DFT results

We ran PET-OMAD-S (machine-learned potential) on AlGa3N4 in P3m1 (-2.25% uniaxial strain along [11-20]) and found that its volume per atom is 11.0 Å³ per atom.
We ran HSE06@PBE on SnZrN2 in Ima2 and found that its calculated energy gap is 2.14 eV.
We ran GGA-PBEsol on a sheet of MoSSe (+0.5% uniaxial strain in its plane, at right angles to a shortest lattice vector) and found that its strain-induced change in total energy is 0.227 meV/atom and its in-plane uniaxial stress (+ tensile, − compressive) is 0.607 N/m.
When titanium orthosilicate (TiSiO4) in C2 (+3% axial strain in the [001] direction) is calculated with r²SCAN, the maximum first-shell bond length around silicon is 1.619 Å and the mean lateral strain ε_lat is 1.720 %.
When ordered MoSe1.5Te0.5 in P3m1 is calculated with PBE+D3(BJ) (remark: without LO-TO splitting), the top zone-centre optical mode is 343 cm^-1.
When Zn2Pb2SeTe3 in Pmmm (constrained to the Pb2Sn2SeTe3 lattice) is calculated with GGA-PBEsol, the density of states within about 0.2 eV of the Fermi energy is 0.335 states/eV per atom.
We ran GGA-PBE on Zn4CuMn3 in Im-3m and found that its volume per atom is 13.6 Å³ per atom.
We ran r2SCAN+rVV10 on Al2GaN3 in P3m1 (P3m1 configuration, 33% heteroatomic pairs) (remark: doubtful: it includes the strain energy of another functional's geometry) and found that its formation energy per atom is -1.40 eV/atom.
When zinc-blende Si0.5Ge0.5 ((110) biaxial strain, ε = +2.4%) is calculated with Tersoff (force field), the volume per atom is 22.0 Å³ per atom.
When HgCd3S3Se in P3m1 is calculated with PET-OMat-S+D3(BJ) (machine-learned potential) (remark: without LO-TO splitting), the top zone-centre optical mode is 289 cm^-1.
When AlCuAu2 in I-4m2 is calculated with EAM (force field) (remark: without LO-TO splitting), the top zone-centre optical mode is 242 cm^-1.
We ran PET-OMat-S (machine-learned potential) on Zn2MgS3 in Cm (Cm ordering) and found that its E − E(Imm2 ordering) is 2.604 meV/atom.
We ran GGA-PBE on Zn2CdO3 in P3m1 and found that its bulk modulus B is 111 GPa.
We ran CHGNet 0.3.0 (machine-learned potential) on MoCrTi4N6 in C2/m (+3.6% axial strain in the [100] direction) and found that its strain-induced change in total energy is 4.166 meV/atom and its stress along the uniaxial loading direction (positive for tension) is 4.098 GPa.
We ran GGA-PBEsol on HfGeSi2O8 in P1 and found that its CBM effective mass is 1.95 m_0.
When InSc4YN6 in Cm ((100) biaxial strain, ε = -1%) is calculated with r²SCAN, the volume per atom is 12.1 Å³ per atom.
We ran HSE06@PBE on alpha-CsPbI3 in Pm-3m (at 2 GPa) and found that its calculated E_g^dir is 1.440 eV.
When PtSi5C5Sn in P3m1 is calculated with PET-OMat-S (machine-learned potential), the formation energy per atom is 0.02 eV/atom.
We ran GGA-PBEsol on ordered Ga0.5Al0.5P in Pmm2 and found that its density is 3.246 g cm⁻³ and its ⟨d_NN⟩ is 2.361 Å.
When θ-Ga2Cu in P4/mmm ((001) biaxial strain, ε = +1.5%) is calculated with LDA, the strain perpendicular to the (001) plane is -1.110 %.
When calcium trisulfide (CaS3) in Pmm2 is calculated with GGA-PBE (remark: doubtful: the k-mesh, or the interpolation on it, may be too coarse), the volume per atom is 22.2 Å³ per atom.
We ran optB88-vdW on Ru2CaPbO6 in I-42m and found that its net spin moment is 0.31 μ_B/atom.
We ran GGA-PBE on ordered GaP0.5As0.5 in P2_13 and found that its density is 4.966 g cm⁻³, its ⟨d_NN⟩ is 2.394 Å, its lattice constant a is 6.897 Å and its mean distance between the gallium site and the 4 closest atoms is 2.466 Å.
We ran PBE+U on CdMnSeTe in R3m (-1% uniaxial strain along [0001]) (remark: not the ground state) and found that its net spin moment is 1.25 μ_B/atom.